Calculated properties

ScInN2 (C2/m), (100) surface, 6.8 Å film by DFT-LDA -> calculated Eg^dir 1.978 eV
Ga3PSb2 (I-4m2), (100) surface plane, film thickness 8.5 Å by HSE06 hybrid DFT -> EA 3.9 eV
TaN (P-62m) by r2SCAN meta-GGA -> D(E) averaged from about 0.2 eV below to about 0.2 eV above EF 0.086 states/eV per atom
LiC6 (P6/mmm) by DFT-LDA (remark: doubtful: it includes the strain energy of another functional's geometry) -> ΔHf -0.1 eV atom⁻¹
BiNaS2 (R-3m), (11-20) surface plane, film thickness 8.0 Å by PBE+D3(BJ) -> EA 3.0 eV
HfTiNbN3 (Imm2) by PET-OMat-S (machine-learned potential) -> polycrystalline shear modulus in the Voigt-Reuss-Hill approximation 124.6 GPa, modulus of elasticity (Hill average) 323.5 GPa, VRH Poisson's ratio 0.298, aggregate compressional wave velocity VP 6.857 km/s, S-wave velocity of the polycrystalline material 3.678 km/s, elastic Debye temperature θD 552.3 K
TiAlO3 (R-3) by DFT (PBE) -> D(E) averaged from about 0.2 eV below to about 0.2 eV above EF 0.404 states/eV per atom, spin polarization near the Fermi level 99.70 %, highest spin magnetic moment among all atomic sites 0.651 μ_B
CuCo (R-3m), (11-20) surface plane, film thickness 7.5 Å by SevenNet-0 (machine-learned potential) -> surface energy σ 1.9 J/m2